First-principles data

Q: What does GGA-PBEsol give for monoclinic Sn₄C₅ in C2/m, monoclinic (fixed Sn₄N₅ cell)?
A: The mean distance to the nearest neighbour is 2.180 Å and the mean distance from the C site to its first shell of neighbours is 2.275 Å.